Calculated properties

| Crystal | Symmetry | Theory | Result |
|---|---|---|---|
| La2Ni6Be11 | R-3m | DFT-r2SCAN | density 5.69 g/cm³; energy above competing phases 126 meV/atom; cohesive energy 4.29 eV/atom; states at Fermi level 0.50 per eV per atom |
| RbAg2BaTe4 | I4mm | DFT-r2SCAN | bulk modulus 30 GPa |
| MnNiSi | P-62m | DFT-PBE | energy of formation -0.45 eV/atom |
| wurtzite-derived Zn2PN3 | - | DFT-r2SCAN | density 5.40 g/cm³; energy above competing phases -202 meV/atom; cohesive energy 4.00 eV/atom |